Crystal  Symmetry  System  Method  Calculated minimum direct energy gap [eV]  experiment
Ba3SeTe2  P-3m1  -  DFT-HSE06  2.768  -
AgCd2AlTe4 (silver cadmium aluminum telluride)  I-42m  under biaxial strain of +3% in the (001) plane, other dimensions fixed  DD-RSH-CAM  1.731  -
K2NaAlF6  Fm-3m  -  DFT-r2SCAN  8.243  -
Pb3Sn2S3Se2  R3m  at 1 GPa  DFT-HSE06  0.263  -
AgIn2AsS2  I-4m2  at 1 gigapascals  DFT-HSE06  0.835  -
zinc-blende InP  F-43m  -2.25% biaxial strain in the (110) plane  DFT-r2SCAN  1.066  unstrained InP (cubic (-43m), F-43m): band gap = 1.35 eV
Ga2GeSe  I-42d  on the lattice of Ga2GeS  DD-r²SCANH  1.720  -
HfThCl8 (hafnium thorium chloride)  I-4m2  -  DD-RSH-CAM  5.881  -
Ba2TiPbO6 (barium titanium lead oxide)  Amm2  -  DFT-HSE06  2.553  -
Na4AuIBrCl  P2/m  uniaxial strain ε = -0.8% along [001]  DFT-HSE06  2.889  -
BeTe  F-43m  -  DFT-HSE06  4.496  smallest direct gap = 4.1 eV (298 K)
CsK2BiF6  R3  at 3 GPa  CAM-B3LYP  9.230  -